DFT results

| Formula | System | Method | d_As-S [angstrom] | d_As-Ga [angstrom] |
|---|---|---|---|---|
| GaAs(100)-(2×2), ending in As-S pairs | surface As atom (bonded to S and 2 Ga; level with the surface's top heavy atom; one of 4 alike) | r2SCAN+rVV10 | 2.36 | 2.52 |